Simulation summary

## HfSe8TiV2 in No. 12, atomically thin sheet, 2 layers
r2SCAN+D3(BJ) results
D(E) averaged from about 0.2 eV below to about 0.2 eV above EF: 0.283 states/eV per atom
spin polarization around the Fermi energy: 63.49 %
maximum local spin moment: 1.409 Bohr magnetons

## ordered Hf0.75Zr0.25Fe in No. 123
DFT-r2SCAN results
remark: doubtful
D(E) averaged from about 0.2 eV below to about 0.2 eV above EF: 0.223 states/eV per atom

## Ca2MgNi2 in No. 71, (100) facet, 10.3 Å film
r2SCAN+rVV10 results
remark: doubtful
D(E) averaged from about 0.2 eV below to about 0.2 eV above EF: 0.481 states/eV per atom

## Al3TaTi2 in No. 65
r2SCAN+SOC results
D(E) averaged from about 0.2 eV below to about 0.2 eV above EF: 0.599 states/eV per atom

## NbTaTi in No. 107, (100) facet, 8.2 Å film
MGGAC results
D(E) averaged from about 0.2 eV below to about 0.2 eV above EF: 1.069 states/eV per atom

## Pt5W in No. 65, (100) facet, 7.8 Å film
DFT-HSE06 results
D(E) averaged from about 0.2 eV below to about 0.2 eV above EF: 0.534 states/eV per atom

## Bi4Ti in No. 15, (001) facet, 4.5 Å film
r2SCAN+SOC results
D(E) averaged from about 0.2 eV below to about 0.2 eV above EF: 0.564 states/eV per atom

## scandium monochloride (ScCl) in No. 166, atomically thin sheet, 1 layer
rev-vdW-DF2 results
D(E) averaged from about 0.2 eV below to about 0.2 eV above EF: 1.830 states/eV per atom

## plutonium (Pu) in No. 70, (010) facet, 9.7 Å film
DFT-PBEsol results
D(E) averaged from about 0.2 eV below to about 0.2 eV above EF: 2.749 states/eV per atom

## Ag3Mg2Sc2 in No. 166, (10-11) facet, 8.1 Å film
BLYP results
D(E) averaged from about 0.2 eV below to about 0.2 eV above EF: 0.858 states/eV per atom

## Fe5Ga in No. 65
HSE12 results
D(E) averaged from about 0.2 eV below to about 0.2 eV above EF: 0.279 states/eV per atom
spin polarization around the Fermi energy: -26.79 %
maximum local spin moment: 3.077 Bohr magnetons

## Pt3B2 in R-3c, (10-10) surface, 6.8 Å film
MGGAC results
D(E) averaged from about 0.2 eV below to about 0.2 eV above EF: 0.382 states/eV per atom